Simulation summary

Compound  Space group  System  Method  Acceptor ionization energy (-1/0) [eV]  (-1/0) charge transition level below the CBM [eV]  (-2/-1) charge transition level above the VBM [eV]  (-2/-1) charge transition level below the CBM [eV]
BaGa$_{2}$Si$_{2}$O$_{8}$  C2/c, No. 15  chromium dopant on a gallium site (CrGa), Wyck. 8f, x/a = 0.13, y/b = 0.43, z/c = 0.89  r2SCAN with HSE06 band edges  4.89  1.11  5.72  0.28